First-principles data

PET-OMat-S (machine-learned potential) gives MgPt₅Sn [P4/mmm, no. 123] a lowest optical phonon at the zone centre (negative if imaginary) of 62.35 cm⁻¹.